Simulation summary

We ran r²SCAN+rVV10 on AuSbTe in C2/c and found that its net moment is 0.00 μB/atom.
When orthorhombic potassium barium oxide (KBa$_2$O) in Cmme, orthorhombic is calculated with r²SCAN+rVV10, the density is 2.51 g/cm³, the energy above competing phases is 23 meV/atom, the cohesive energy is 3.45 eV/atom and the states at Fermi level is 0.67 per eV per atom.